Simulation summary

compound, symmetry, system, theory, remark, result
reaction Ni(dmap)2* → Ni(CH3N(CH3)CHCH(CH3)O)(dmap)* + H* on Ni/Si-terminated NiSi(111) precovered with 5.2 Cl per nm², -, "1.54 nm² cell, dmap: 1-dimethylamino-2-propoxide", rev-vdW-DF2, "this method missed its lab check on clean surfaces' barriers; the layer rearranges into a higher form than its reference, and a lower one may exist; the search may have missed a lower arrangement of the layer; the clean surface was searched harder than the layer", "TS energy shift, covered minus clean surface, gas-referenced 1.03 eV"
monoclinic ZrO2, P21/c, "Sc on Zr's site next to Ta on Zr's site, charge +1, spin 1/2, about C1 symmetry, nucleus: O with 1 Sc at 2.06 Å and 2 Zr at 2.07 to 2.12 Å, 2.84 Å from the atom with the most spin", r2SCAN on HSE06 geometries, -, nuclear quadrupole coupling constant of ¹⁷O 0.98 MHz; atomic spin population (Voronoi partitioning) 0.062 electrons
α-quartz GeO2, P3121, Pb on Ge's site, r2SCAN with HSE06 band edges, "spin-orbit coupling matters here, and is left out; the host's gap may be too narrow", trap level E_t − E_v (2-/0) 4.16 eV; trap depth E_c − E_t (2-/0) 1.33 eV
amorphous In-Ga-Zn oxide (In:Ga:Zn = 3:1:1), -, "10 non-hydroxyl O atoms (those within 4 Å of the defect) at interstitial H (charge -1; as a hydroxyl; nearest metals Ga at 2.6 Å, Ga at 2.7 Å, In at 2.7 Å, In at 2.8 Å and In at 3.2 Å)", r2SCAN meta-GGA, "not checked against measurements; a learned potential made the glass; metals trap two of the electrons, and in HSE06 such forms are almost never as stable as charge +1; without the cell's charged background, about 0.2 eV higher per unit of positive charge", average initial-state O 1s BE shift vs. the same atoms in the defect-free cell -0.17 eV
tungsten, Im-3m, "ordered substitutional alloy with V occupying 1/16 of the W sites, charge-neutral W15V cell with Pm-3m symmetry, uniaxial tensile loading along [100], all other stress components relaxed to zero", r2SCAN meta-GGA, -, transverse strain ε_[010] under an applied tensile strain of 1% -0.3 %; transverse strain ε_[010] under an applied tensile strain of 2.5% -0.6 %; transverse strain ε_[010] under an applied tensile strain of 5% -1.3 %; transverse strain ε_[010] under an applied tensile strain of 7.5% -2.0 %; transverse strain ε_[010] under an applied tensile strain of 10% -2.7 %; transverse strain ε_[010] under an applied tensile strain of 12.5% -3.5 %
alpha-Al2O3, R-3c, "N on O's site next to Y on Al's site, charge 0, spin 1/2, about C1 symmetry, nucleus: Al with 5 O at 1.86 to 2.00 Å and 1 N at 1.88 Å, 1.88 Å from the atom with the most spin", HSE06 hybrid DFT, the isotropic part lacks core polarization, isotropic ²⁷Al HFCC -29.6 MHz; axial part b of the aluminum-27 hyperfine interaction (A∥ = A_iso + 2b) 0.70 MHz
Si(110) with a monolayer of H (one on each outermost Si atom), -, "etch step (*Si)Si(OH)3 + H2O(g) + H2O(g) → *SiH + H2O(g) + Si(OH)4(g) (H2O breaking the last Si-Si back bond, with a second H2O as the proton's relay; once the site has reacted with 2 H2O), 1.25 nm² supercell", transition-state theory on HSE06-D3(BJ)//r2SCAN+rVV10, r2SCAN+rVV10 missed its lab check on barriers; a lower path may exist; in some methods the barrier is that of a needless saddle; the relay never takes the proton, decadic logarithm of the barrier-crossing rate constant in s⁻¹ from the adsorbed state at 25 °C -10.3; decadic logarithm of the barrier-crossing rate constant in s⁻¹ from the adsorbed state at 250 °C -0.8; decadic logarithm of the barrier-crossing rate constant in s⁻¹ from the adsorbed state at 600 °C 4.3
α-cristobalite SiO2(101) with 4.9 F per nm², -, "N atom (bonded to 2 C and Hf, and to Si of the surface) of intact adsorbed Hf(NEtMe)4, coverage 0.61 per nm²", r2SCAN+rVV10, -, shortest N–C bond 1.48 Å; largest bond length d(N–C) 1.49 Å; d(N–Hf) 2.30 Å; adsorbate–surface N–Si bond length 1.87 Å; z − z(top heavy atom of the adsorbate-free surface) 0.6 Å
single layer of NbOI2-structured NbOFCl with Cl and F alternating on the bridging sites and the metal atoms paired across Cl, -, "in a form with the cell's two metals shifted opposite ways, on its own relaxed lattice", r2SCAN+rVV10, not checked against measurements, energy difference ΔE (this structure minus the polar one) -18.07 meV per 8-atom cell
PtCl2(CO)2 on the Si-terminated PtSi(011) surface (axes b < a < c) with a precoverage of 2.5 H per nm², -, 1.58 nm² surface supercell, RPBE//rev-vdW-DF2, the same calculation in rev-vdW-DF2 missed its lab check on clean surfaces; a pose with a barely broken bond is lower; an adsorbed state may be short-lived; it may split as it lands, ΔE_ads (negative for stable adsorption) -0.25 eV
F2 on an initially clean (110) surface of GaAs, -, "coverage 0.74 per nm², reacted: split into F (on As) and F (on Ga), 1 F-F bond opened", r2SCAN+rVV10, -, "Bader net charge of the original adsorbate -1.43 e; adsorption-induced change in vacuum level, ΔE_vac 0.43 eV"
rupture of the Si–Si bond in Si(SiH3)3-SiH3 (a cluster representing silicon) by hydrolysis in aqueous medium with H3PO4 as promoter, -, "3 additional explicit water molecules, 1 M etchant, associative mechanism", LC-ωPBE-D3(BJ)/SMD//B3LYP-D4, this method missed its lab check; the change with temperature is unreliable, log10 of the Eyring rate constant per bond (s⁻¹) at 80 °C and 1 M etchant -15.6; log10 of the Eyring rate constant per bond (s⁻¹) at 160 °C and 1 M etchant -12.1
Cl replacing Cu at the Σ5 [001](210) symmetrical tilt boundary of fcc Cu, -, "uniaxial tensile strain along the GB normal at 0 K with fixed transverse dimensions, one chlorine atom per 0.14 nm² of GB, bicrystal of 30 sites, 3.6 Å wide at its narrowest, 12 Å between GBs", RPBE, "not checked against measurements; a rearranged structure's, as it gave way in part first, so it may depend much on the loading steps; usually a few % past an instability", highest normal stress reached in ideal tensile deformation 10.6 GPa
luzonite Ga0.75Al0.25As, P-43m, "vanadium-for-Al substitution, chemically ordered alloy, elemental reservoirs (Δμ_i = 0 for all species)", HSE06 hybrid DFT, a hybrid suits this metal reservoir poorly; not checked against measurements, E_form (E_F at midgap) 0.58 eV; thermodynamically stable charge state at E_F = E_VBM + E_g/2 0.00 e; energy of formation for net charge 0 with the electron chemical potential at the VBM 0.58 eV; energy of formation for net charge -1 with the electron chemical potential at the VBM 1.95 eV
reaction Co(tmeda)Cl2* → Co(CH3N(CH2)CH2CH2N(CH3)CH3)Cl2* + H* on Si-terminated CoSi2(111) precovered with 2.7 N(CH3)2 per nm², -, "1.49 nm² cell, tmeda: tetramethylethylenediamine", harmonic transition-state theory on RPBE//rev-vdW-DF2, "a bond is so stretched that an adsorbate may be little more than its pieces; includes a transfer of charge that depends on the cell, and is probably overstated; may be too fast, as any rise to the separated fragments isn't counted; further bonds break past the saddle; the reactant is unbound in this method, so this means little", log10 of the forward rate coefficient in s⁻¹ at 200 °C -8.8; log10 of the forward rate coefficient in s⁻¹ at 300 °C -5.1; log10 of the forward rate coefficient in s⁻¹ at 400 °C -2.4
polar o-phase (Pca21) Hf0.5Zr0.5O2 (101) film with 8 layers of metal ions and vacuum on both sides, -, "polarized along c, alternating planes of hafnium and zirconium, 1 oxygen per 37 Å² of each face exchanged for 2 chlorine apiece", r2SCAN+rVV10, not checked against measurements; it may have no barrier to the lower form; only metastable; the k-mesh can miss a band edge, electron affinity from the bulk CBM at the positive polar surface 3.23 eV; bulk-referenced electron affinity (negative polarization face) 5.03 eV
amorphous-phase WO3, -, "one Ar atom, deepest energy well in a single cell, centered 3.15 Å from the closest atom of the undisturbed matrix, with a closest contact of 3.19 Å between Ar and O", r2SCAN on r2SCAN+rVV10 geometries, "not checked against measurements; a learned potential made the glass; its cells are open ones, with large voids", "solution energy (relative to the free gas, negative if bound) -0.07 eV"
"ZrF4 (β polymorph), (-111) surface", -, "ligand transfer F* + Al(CH3)3 → CH3* + AlF(CH3)2, which hands CH3 to a top Zr atom (originally bonded to 6 F), surface unit cell of 1.80 nm²", r2SCAN+rVV10, not checked against measurements, adsorption energy before reaction (negative if bound) -0.87 eV; energy of the separated products relative to the separated reactants 0.33 eV; E(adsorbed products) − E(separated reactants) -1.24 eV; ΔE_des of the gaseous product 1.57 eV
silicon carbodiimide nitride, Aea2, Fe in an interstitial position (Fe_i), HSE06 hybrid DFT, a lower state may be missing; this method missed its lab check, highest stable charge q 2 e
"first transition state of silicon wet etching by HF, modelled as aqueous cleavage of the Si-Si bond of the cluster Si(SiH3)(OH)2-SiH3", -, "4 further explicit waters, etchant at 1 mol/L, associative path; at this point: Si-F forms", B3LYP-D4/C-PCM, -, internuclear distance of the scissile Si–Si bond to the leaving group 2.340 Å; imaginary frequency (absolute value) 59 1/cm; bond-forming Si–F distance 2.408 Å; angle between the incoming and leaving groups at the reaction center 75 °
diamond-cubic germanium, -, "O–S defect pair (O_i–S_Ge), at the measured lattice, charge +1, spin 1/2, about C1 symmetry, nucleus: Ge with 4 Ge at 2.44 to 2.45 Å, 3.92 Å from the atom with the most spin", PBEsol on HSE06 geometries, -, atomic spin population (Voronoi partitioning) 0.028 electrons
cubic scandium oxide, Ia-3, "Ru-for-Sc substitution (RuSc), site 8a, first coordination shell 6 × O, average site–O distance 2.12 Å", DD-RSH-CAM, a charge may not be stable; a further charge may be stable, lower end of the stable charge-state range -5 e
"indium zinc oxide (amorphous, 1 In per 3 Zn)", -, "O atom (neighbours Zn at 1.92 Å (which has 4 O), Zn at 1.96 Å (3 O), In at 2.12 Å (5 O), Zn at 2.27 Å (3 O); 2.71 Å from the defect) at interstitial H (charge -1; as H on metal; nearest metals Zn at 1.6 Å, Zn at 1.7 Å, In at 3.0 Å, Zn at 3.0 Å and In at 3.1 Å)", LAK ΔSCF on r2SCAN geometries, "not checked against measurements; a learned potential made the glass; the structure isn't a minimum in HSE06; usually not the lowest form at this charge; without the cell's charged background, about 0.2 eV higher per unit of positive charge", core-electron binding energy shift ΔCEBE of O 1s from the O mean in the defect-free film -0.33 eV
ordered Ga0.25Al0.75P, P-43m, "Mo in an interstitial position (Mo_i), atomically ordered alloy", r2SCAN with HSE06 band edges, a lower state may be missing; less sure for a partly filled d or f shell, trap level E_t − E_v (+/2+) 0.58 eV; trap depth E_c − E_t (+/2+) 1.72 eV; trap level E_t − E_v (0/+) 1.15 eV; donor ionization energy (0/+) 1.15 eV
α-beryllium oxide, -, Ce-for-Be substitution (CeBe), HSE06 hybrid DFT, not checked against measurements, emission linewidth at 300 K for electron capture by the +2 charge state 0.80 eV
an O dangling bond (backed by one Hf) with added H near the interface of amorphous HfO2 on monolayer MoS2, -, 2.0 Å into the amorphous HfO2 from interface 1, r2SCAN+rVV10, one site in one model; a lower structure may be missing; not checked against measurements, "passivation energy with atoms taken from or released to H2 molecules, E_F at mid-gap of 1L MoS2 (negative exothermic) -2.43 eV"
MoO2F2* → MoO2F* + F* on Mo(110) precovered with 10.7 NH/nm², -, 1.12 nm² surface supercell, RPBE//rev-vdW-DF2, "the barrier may be too high, as the path starts above the reactants' lowest state; the layer rearranges into a higher form than its reference, and a lower one may exist", "transition-state energy relative to the gas-phase reactant 0.05 eV; TS energy shift, covered minus clean surface, gas-referenced 2.07 eV"
"3C-SiC(001)-2×1, otherwise covered with H", -, "reaction CH3Cl(g) → CH3* + Cl* (dissociative adsorption) at the two atoms of one dimer (bare Si and bare Si), surface cell area 1.52 nm²", rev-vdW-DF2//r2SCAN+rVV10, r2SCAN+rVV10 missed its lab check on barriers, E_a from the adsorbed state 0.44 eV; ΔE_TS with reactants at infinite separation as reference -0.21 eV; reverse activation energy 3.99 eV
amorphous indium gallium zinc oxide with an atomic ratio of In:Ga:Zn = 2:1:1, -, "Zn atom (bonded to 4 O; 3.75 Å from the defect) at interstitial H (charge +1; as a hydroxyl; nearest metals Ga at 2.4 Å, Ga at 2.6 Å, Ga at 2.8 Å, In at 3.1 Å and Zn at 3.1 Å)", r2SCAN meta-GGA, "not checked against measurements; a learned potential made the glass; without the cell's charged background, about 0.2 eV higher per unit of positive charge; with the core hole its sign may differ", "Zn 1s binding energy shift without final-state effects, relative to the Zn average in the defect-free film -0.25 eV; initial-state ΔBE(Zn 1s) vs. the same atom without the defect -0.02 eV"
"free-standing ZrO2 slab (parent phase: monoclinic P21/c, orientation: (001), cation layers: 6)", -, "(2×1) slab cell, clean, 1 Sr-for-Zr substitution and 1 V_O per 54 Å² surface unit cell, dopants in the surface cation plane", r2SCAN+rVV10, not checked against measurements; the k-mesh can miss a band edge, ionisation energy I for the face near the dopant sites 6.20 eV; IE (face away from the dopants) 7.99 eV; E_vac − E_CBM at the surface near the dopants 2.25 eV; electron affinity E_ea of the film face away from the dopants 4.04 eV; calculated bandgap energy (counting any surface states) 3.95 eV
"gallium zinc oxide (amorphous, 1 Ga per 2 Zn)", -, "O atom (bonded to 4 Zn; 3.96 Å from the defect) at an O vacancy (charge +2; the missing O was bonded to 1 Ga and 2 Zn; nearest metals Zn at 2.1 Å, Zn at 2.1 Å, Ga at 2.5 Å, Zn at 2.9 Å and Zn at 3.3 Å)", HSE06 on r2SCAN geometries, such values missed their lab check; a learned potential made the glass; includes a lasting rearrangement of the glass, ¹⁷O quadrupolar coupling constant C_Q -2.62 MHz
aluminum, Fm-3m, substitutional Sb (SbAl), PBEsol on r2SCAN geometries, not checked against measurements, E_sol(Sb) vs. bulk Sb 1.00 eV